Simulation summary

| crystal | space group | system | lab value | functional | remark | result |
|---|---|---|---|---|---|---|
| In3AsSb2 | Imm2 | +1.5% biaxial strain in the (001) plane | - | DFT (PBEsol) | without LO-TO splitting | highest zone-center phonon frequency 204 cm⁻¹ |
| lithium barium tantalum oxide Li2BaTa2O7 | I4/mmm, #139 | - | - | r2SCAN meta-GGA | - | mean electron effective mass 0.45 electron masses |
| InAlAs2 | P3m1 | - | - | PET-MAD-S 1.6 (machine-learned potential) | - | shear modulus (Hill average) 31.56 GPa; Young's modulus (Hill average) 81.01 GPa; elastic constant C11 107.4 GPa; elastic constant C12 46.32 GPa; elastic constant C13 30.65 GPa; elastic constant C33 131.2 GPa |
| HgZnTe2 | P3m1 | - | - | DFT (PBEsol) | without LO-TO splitting | highest zone-center phonon frequency 172 cm⁻¹ |
| cobalt nickel germanide CoNiGe2 | Pmn21, #31 | - | - | PW91 | - | density of states within about 0.2 eV of the Fermi level 0.413 states/eV per atom |
| tantalum vanadium gallium germanide Ta3V3GaGe | R3, #146 | at a pressure of 20 GPa | - | DFT (PBE) | - | density of states within about 0.2 eV of the Fermi level 1.417 states/eV per atom |
| niobium monophosphide | P-6m2, #187 | with the lattice vectors of MoP | - | DFT (PBE) | - | density of states within about 0.2 eV of the Fermi level 0.294 states/eV per atom; mean Fermi velocity 3.537 10⁵ m/s |
| Sb2S | Cmce | at 2 GPa | - | DFT (PBEsol) | - | lattice constant a 3.794 Å; lattice constant b 13.52 Å; lattice constant c 11.06 Å; density 6.450 g/cm³; mean distance to the nearest neighbour 2.647 Å; shortest distance from Sb to its first shell of neighbours 2.512 Å |
| α-Sn | Fd-3m | - | bulk modulus 42.5 GPa (semiconducting form) | DFT (PBEsol) | - | bulk modulus 41 GPa |
| ordered Cd0.5Hg0.5Te | P3m1, #156 | - | - | DFT (PBE) | - | volume 36.6 Å³ per atom |
| Mo-Ru-Al compound MoRu2Al | Fm-3m, #225 | - | - | r2SCAN meta-GGA | - | bulk modulus 260 GPa |
| barium calcium hafnium oxide BaCaHf2O6 | I-42m, #121 | at a pressure of 4.5 GPa | - | HSE06@PBE | - | calculated smallest direct gap 6.016 eV |